- ScYAl2N4 (P-42m): PET-OMAD-S+D3(BJ) (machine-learned potential) lowest optical-branch frequency at the BZ center (negative for an imaginary mode) 132.8 cm^-1
- ordered Zr0.5Ti0.5WSi2 (Pm): MACE-MPA-0 (machine-learned potential) (remark: doubtful: it relaxed to a cell whose proportions differ from the given one's by over 8%) lowest optical-branch frequency at the BZ center (negative for an imaginary mode) 63.49 cm^-1
- ZnSe (zinc selenide), -4.5% isotropic strain within the (001) plane: DFT-PBE lowest optical-branch frequency at the BZ center (negative for an imaginary mode) 205.0 cm^-1
- LaLuV2O8 (I-4m2): PET-MAD-S 1.6 (machine-learned potential) lowest optical-branch frequency at the BZ center (negative for an imaginary mode) 51.79 cm^-1
- ordered In0.75Ga0.25 (Cmmm), under 1 GPa pressure: DFT (LDA) lowest optical-branch frequency at the BZ center (negative for an imaginary mode) 23.84 cm^-1
- PbSe, sheet, -2% biaxial strain in its plane: DFT-PBEsol lowest optical-branch frequency at the BZ center (negative for an imaginary mode) 38.45 cm^-1
- cubic rhenium trioxide (Pm-3m), -1% [001] uniaxial strain: DFT-PBEsol lowest optical-branch frequency at the BZ center (negative for an imaginary mode) 361.0 cm^-1
- V3CN2 (C2/m): GFN1-xTB (tight binding) lowest optical-branch frequency at the BZ center (negative for an imaginary mode) 92.09 cm^-1
- HfO2 (P42/nmc): PBE+U lowest optical-branch frequency at the BZ center (negative for an imaginary mode) -33.99 cm^-1
- Cu6GaGe (Pmm2): PET-OMAD-S (machine-learned potential) lowest optical-branch frequency at the BZ center (negative for an imaginary mode) 98.00 cm^-1
- AlInGa4As6 (Cm): DFT-PBEsol lowest optical-branch frequency at the BZ center (negative for an imaginary mode) 54.24 cm^-1
- GeMoS4 (Imma): PET-MAD-S 1.6 (machine-learned potential) lowest optical-branch frequency at the BZ center (negative for an imaginary mode) -80.92 cm^-1
- VFe2Al (Fm-3m), +2% biaxial strain in the (110) plane, other dimensions held: WC lowest optical-branch frequency at the BZ center (negative for an imaginary mode) 203.7 cm^-1
- ordered Ge0.125Si0.875 (Amm2), +1% [001] uniaxial strain: CHGNet 0.3.0 (machine-learned potential) lowest optical-branch frequency at the BZ center (negative for an imaginary mode) 96.16 cm^-1
- ordered In0.5Al0.5Sb (R3m), -1% [0001] uniaxial strain: DFT-PBE lowest optical-branch frequency at the BZ center (negative for an imaginary mode) 39.83 cm^-1
- ordered ZnTe0.25Se0.75 (P-43m): Stillinger-Weber (force field) lowest optical-branch frequency at the BZ center (negative for an imaginary mode) 106.5 cm^-1
- ScPbPBr2 (P-6m2), under 1.5 GPa pressure: DFT (LDA) lowest optical-branch frequency at the BZ center (negative for an imaginary mode) -131.5 cm^-1
- CoTiAl (I4mm): DFT-PBEsol lowest optical-branch frequency at the BZ center (negative for an imaginary mode) 192.4 cm^-1
- wurtzite gallium antimonide (P6_3mc), +1.2% [11-20] uniaxial strain: DFT-PBEsol lowest optical-branch frequency at the BZ center (negative for an imaginary mode) 37.20 cm^-1
- NaCaAsO4 (Pnma), +1.5% isotropic strain within the (001) plane: DFT-PBE lowest optical-branch frequency at the BZ center (negative for an imaginary mode) 74.08 cm^-1
- Ba2ZnSeO6 (Fm-3m): MACE-MPA-0 (machine-learned potential) lowest optical-branch frequency at the BZ center (negative for an imaginary mode) 102.5 cm^-1
- CsTlTiH6 (P3m1): DFT-PBE lowest optical-branch frequency at the BZ center (negative for an imaginary mode) 46.71 cm^-1
- WSe2 (tungsten diselenide), two-dimensional crystal: DFT-PBEsol lowest optical-branch frequency at the BZ center (negative for an imaginary mode) 174.6 cm^-1
- ordered Ga0.5Al0.5P (P3m1), under 1.5 GPa pressure: PW91 lowest optical-branch frequency at the BZ center (negative for an imaginary mode) 88.58 cm^-1
- fluorite-type strontium fluoride: SevenNet-0 (machine-learned potential) lowest optical-branch frequency at the BZ center (negative for an imaginary mode) 194.6 cm^-1
- YSc2AlN4 (P4mm): MACE-MPA-0 (machine-learned potential) lowest optical-branch frequency at the BZ center (negative for an imaginary mode) -269.2 cm^-1
- NiFePBr, two-dimensional crystal: DFT-PBEsol lowest optical-branch frequency at the BZ center (negative for an imaginary mode) 86.85 cm^-1
- ordered In0.5Ga0.5Se (R3m): PBE+D3(BJ) lowest optical-branch frequency at the BZ center (negative for an imaginary mode) 47.85 cm^-1
- R8 silicon (R-3), -2% isotropic strain within the (0001) plane: DFT-PBEsol lowest optical-branch frequency at the BZ center (negative for an imaginary mode) 102.2 cm^-1
- BaSc2ZrO6 (P4/mmm): SevenNet-0+D3(BJ) (machine-learned potential) lowest optical-branch frequency at the BZ center (negative for an imaginary mode) -299.5 cm^-1
- cubic Laves phase LaNi2: DFT-PBE lowest optical-branch frequency at the BZ center (negative for an imaginary mode) 97.20 cm^-1
- ordered AlP0.25Sb0.5As0.25 (Pmm2), under 4 GPa pressure: DFT-PBEsol lowest optical-branch frequency at the BZ center (negative for an imaginary mode) 55.02 cm^-1